Simulation summary

Mn2Mo3Pt2Ni3 (P4/mmm), on the lattice of Mn2Fe3Pt2Ni3 | PET-OMat-S (machine-learned potential) | polycrystalline shear modulus in the Voigt-Reuss-Hill approximation: 116.3 GPa | E_Hill: 299.3 GPa | elastic stiffness coefficient c11: 367.9 GPa | elastic stiffness coefficient c12: 149.4 GPa | elastic stiffness coefficient c13: 187.5 GPa | elastic stiffness coefficient c33: 325.4 GPa
hexagonal InGaO3 (P63/mmc), +3.38% shear strain between [11-20] and [0001] | GW (G0W0@r²SCAN) | calculated direct gap Eg,dir: 3.549 eV; vs measured: unstrained InGaO3 (β-Ga2O3 type, C2/m): band gap 3.3 eV (approximate)
Sb4SSe5 (C2/m) | DFT (r2SCAN) | electronic density of states near the Fermi level (within about 0.2 eV): 0.099 states/eV per atom
tetragonal IrSi4O10 (P4/ncc, #130) | DD-r²SCANH | calculated bandgap: 4.71 eV
Ta4SiC5 (R3m) | rev-vdW-DF2 | formation energy per atom: 0.39 eV atom⁻¹
monoclinic Al5Cu3Ag2 (Cm, #8) | DFT (r2SCAN) | d_min(Al–first shell): 2.389 Å | longest Al–X distance (X = first-shell neighbor): 3.267 Å
HfSn2S6 (C2/m), on the lattice of HfSn2Se6 | MS1 | calculated direct gap Eg,dir: 1.163 eV
InAl4N2P3 (R3m), -1% biaxial strain in the (0001) plane | SevenNet-0+D3(BJ) (machine-learned potential) | energy relative to the unstrained structure: 1.750 meV atom⁻¹ | mean in-plane stress σ∥ (positive = tensile): -1.659 GPa